Simulation summary

Formula & System & Functional & Remark & Result \\
\hline
N_2O≡Si• dangling bond with added S, near the Si4O5N2/Si(001) interface & d_int = 4.1 Å (in a-Si4O5N2, from interface #1) & TASK & one site in one model; one charge is only metastable; a lower structure may be missing; the passivant also bonds to other atoms; its rebonding leaves an atom further out short of a bond; the same calculation in HSE06 missed its lab check & (+1/-1) charge transition level above the Si VBM -0.03 eV \\
O vacancy near the interface of SiO2-on-Si(001) (structure model 3) & at a depth of 4.2 Å in amorphous SiO2 from interface 1, 2-fold coordinated by Si & HSE06 hybrid DFT & one site in one model; one charge is only metastable; this method missed its lab check & (+2/+1) charge transition level above the Si VBM -0.62 eV; CTL (+2/+1) depth below the Si CBM 1.75 eV; +2/+1 CTL referenced to the VBM of amorphous SiO2 3.07 eV; energy from the +2/+1 transition level up to the amorphous SiO2 CBM 4.41 eV; (+2/0) charge transition level above the Si VBM -1.70 eV; CTL (+2/0) depth below the Si CBM 2.82 eV \\
an O vacancy with 2 N in place of 2 O beside it near the interface of HfO2 on Si(001) & 0.3 Å into the amorphous HfO2 from interface 1, the upper (001) face of Si against HfO2 & TASK & one site in one model; one charge is only metastable; the defect moves or rebonds away from this site; includes a wider rearrangement of the stack; its rebonding leaves an atom further out short of a bond; the same calculation in HSE06 missed its lab check & (0/-1) charge transition level above the Si VBM 3.46 eV; (0/-2) charge transition level above the Si VBM 2.06 eV \\
O_i close to the Si(001)–HfSiO4 boundary & 0.8 Å into the Si from interface 2, the lower (001) face of Si against HfSiO4, bonded to 2 Si at charge 0, bonded to 1 Hf + 1 Si at charge -2 & TASK & one site in one model; one charge is only metastable; includes a wider rearrangement of the stack; the defect moves or rebonds away from this site; its depth differs with its charge; the same calculation in HSE06 missed its lab check & (-1/-2) charge transition level above the Si VBM -0.32 eV \\
nitrogen vacancy (V_N) in the vicinity of the Si3N4/Si(001) interface & 0.5 Å into the Si from interface 2, Si coordination 3 & TASK & one site in one model; the carrier is trapped on other atoms nearby; its rebonding leaves an atom further out short of a bond; not converged with the cell's size; the same calculation in HSE06 missed its lab check & (0/-1) charge transition level above the Si VBM 0.25 eV \\
S-substituted two-Si-backed N dangling bond in the interface region of Si2N2O on Si(001) & d_int = 0.4 Å (in a-Si2N2O, from interface #1) & TASK & one site in one model; one charge is only metastable; the defect moves or rebonds away from this site; the same calculation in HSE06 missed its lab check & (+2/0) charge transition level above the Si VBM -0.51 eV \\
O vacancy near the interface of Hf0.5Zr0.5O2/SiO2 on the Si(001) substrate & 0.1 Å into amorphous Hf0.5Zr0.5O2 from interface 2, the first SiO2/Hf0.5Zr0.5O2 interface & TASK & one site in one model; one charge is only metastable; the glass itself may hold the carrier; the defect moves or rebonds away from this site; includes a wider rearrangement of the stack; the same calculation in HSE06 missed its lab check & (+1/0) charge transition level above the Si VBM 1.50 eV \\
H_i close to the Si(001)–Al2O3 boundary & 0.8 Å into a-Al2O3 from interface 2, where Al2O3 meets the lower (001) face of Si, +1 charge: 1 O neighbour(s), -1 charge: 1 Si neighbour(s) & HISS & one site in one model; one charge is only metastable; the defect moves or rebonds away from this site; the same calculation in HSE06 missed its lab check & (+1/0) charge transition level above the Si VBM 1.49 eV \\